Simulation summary

orthorhombic Cu3BaO4 in Cmmm, #65 (under biaxial strain of +1% in the (010) plane) was studied in PBEsol+D3(BJ), where its mean density of states in a window of roughly ±0.2 eV centred on EF equals 0.334 states/eV per atom, its DOS spin polarization near EF equals 0.63 % and its maximum local spin moment equals 0.216 Bohr magnetons. monoclinic ordered Mg0.5Cd0.5Te in Pm, #6 was studied in DFT (r2SCAN), where its heat of formation equals -0.75 eV atom⁻¹. Ca2Ge in Fm-3m (+0.75% biaxial strain in the (001) plane) was studied in LC-ωPBE, where its calculated band gap equals 4.82 eV. Within OFR2, orthorhombic Au5W in Cmmm, #65 is found to have a heat of formation of 0.37 eV atom⁻¹.